Computed values

Crystal, System, Functional, O-H distance in the transition state (breaking bond) [Å], Magnitude of the transition state's imaginary frequency (rigid slab) [cm-1], Net Bader charge on the adsorbate in the transition state [e], Zero-point correction to the forward barrier [eV]
CH3CH2OH(ads) → CH3CH2O(ads) + H(ads) on Mo(110) at a Cl precoverage of 8.9 nm⁻², 1.12 nm² surface supercell, rev-vdW-DF2, 1.21, 1127, -0.34, -0.15